Formula & Symmetry & Functional & E$_{form}$ [eV atom⁻¹] & experimental value \\
\hline
orthorhombic TiO(IO$_{3}$)$_{2}$ & Cmc2$_{1}$, No. 36 & r2SCAN+rVV10 & -1.2 & - \\
K2NiIO6 & P1 & r2SCAN+U & -1.1 & - \\
tetragonal CuGaI$_{2}$ & I4/mcm, No. 140 & r2SCAN+rVV10 & -0.2 & - \\
CsPt2 & Fd-3m & GGA-PBE & 0.1 & - \\
orthorhombic Ca$_{9}$Ag$_{2}$Zn$_{7}$ & Pmmm, No. 47 & r²SCAN & -0.2 & - \\
tetragonal CsNaCdTe$_{2}$ & I-4m2, No. 119 & HSEsol & -0.9 & - \\
monoclinic CuNi$_{2}$O$_{2}$(BO$_{3}$) & P2/m, No. 10 & r²SCAN & -1.5 & - \\
orthorhombic ZrMn$_{2}$Fe$_{3}$P$_{3}$ & Amm2, No. 38 & r²SCAN & -0.6 & - \\
Sr7NiSn & I4/mmm & r²SCAN & -0.1 & - \\
tetragonal Cr$_{2}$CoH$_{5}$ & I4mm, No. 107 & r²SCAN & 0.1 & - \\
tetragonal BaLu$_{2}$F$_{8}$ & I-4m2, No. 119 & GGA-PBE & -3.7 & - \\
cubic MnRu$_{3}$C & Pm-3m, No. 221 & GGA-PBE & 0.2 & - \\
trigonal NiF$_{3}$ & P312, No. 149 & r2SCAN+U & -1.8 & - \\
orthorhombic MgCN$_{2}$ & Pnma, No. 62 & r²SCAN & -0.7 & MgCN2 (R-3m): formation enthalpy -61 kcal/mol (298 K) \\
MnPd2Bi & Fm-3m & r2SCAN+rVV10 & -0.3 & - \\
rhombohedral Zr$_{2}$TiNb$_{6}$Cu & R-3m, No. 166 & r²SCAN & 0.1 & - \\
tetragonal BaLa$_{2}$CoO$_{5}$ & I4/mcm, No. 140 & GGA-PBE & -2.6 & - \\
tetragonal Mg$_{2}$NiGe & I4/mmm, No. 139 & GGA-PBE & -0.1 & - \\
monoclinic TlCdO$_{2}$Cl & C2/m, No. 12 & HSE & -0.8 & - \\
KPt2Te3 & R-3m & r²SCAN & -0.7 & - \\
BaTeF6 & R-3m & r²SCAN & -2.9 & - \\
IrAsTe & Pca21 & r2SCAN+rVV10 & -0.5 & - \\
tetragonal LiSr$_{2}$IrO$_{6}$ & I4/m, No. 87 & r²SCAN & -2.0 & - \\
orthorhombic LiBeF$_{3}$ & Ibam, No. 72 & HSE & -3.3 & LiBeF3 (phase not stated): formation enthalpy -394.8 kcal/mol (298 K) \\